{"formula": "Y₆PtZn₅(0 1 0)", "sg": "No. 65", "case": "14.9-Å-thick slab", "xc": "HSE06", "calculated band gap [eV]": 0.0}
{"formula": "UCuSb₂(1 0 0)", "sg": "No. 129", "case": "6.4-Å-thick slab", "xc": "rMS-RPBEl", "calculated band gap [eV]": 0.0}
{"formula": "Mo₅Ag(1 0 0)", "sg": "No. 12", "case": "7.7-Å-thick slab", "xc": "PBEsol", "calculated band gap [eV]": 0.0}
{"formula": "Th₂NSbO(1 0 0)", "sg": "No. 119", "case": "10.0-Å-thick slab", "xc": "HSE06", "calculated band gap [eV]": 0.0}
{"formula": "PdSbF6", "sg": "Fm-3m", "xc": "MGGAC", "calculated band gap [eV]": 0.0}
{"formula": "Sr2LaTe3", "sg": "P-3m1", "xc": "HSE06", "calculated band gap [eV]": 0.0}
{"formula": "Sc₃Ag₂RhGe₃", "sg": "No. 38", "xc": "HSE06", "calculated band gap [eV]": 0.0}
{"formula": "PdAl₂(1 1 0)", "sg": "No. 225", "case": "14.6-Å-thick slab", "xc": "HSE06", "calculated band gap [eV]": 0.0}
{"formula": "ytterbium(II) bromide(1 1 0)", "sg": "No. 58", "case": "9.3-Å-thick slab", "xc": "sX-LDA", "remark": "4f levels left out", "calculated band gap [eV]": 4.9}
{"formula": "Rb₂K₂BeAs₂", "case": "thin film exposing the (11-20) face, thickness: approx. 8 Å, indexing: ordered cell, substitution: Zn for outermost Be", "xc": "HSE06", "calculated band gap [eV]": 0.8}
{"formula": "CuZn₂Al(1 0 0)", "sg": "No. 59", "case": "8.6-Å-thick slab", "xc": "HSE06", "calculated band gap [eV]": 0.0}
{"formula": "yttrium fluoroselenide(11-20)", "sg": "No. 194", "case": "5.9-Å-thick slab", "xc": "r2SCAN+SOC", "calculated band gap [eV]": 2.6}